DFT results

Formula	Case	Method	Remark	Initial-state O 1s BE shift vs. pristine bulk (one atom, 4.6 Å from defect center) [eV]
monoclinic hafnia	defect pair of a La dopant on a Hf site and Cu in an interstitial position (La<sub>Hf</sub>–Cu<sub>i</sub>), charge -2	DFT (r2SCAN)	such values missed their lab check	-0.62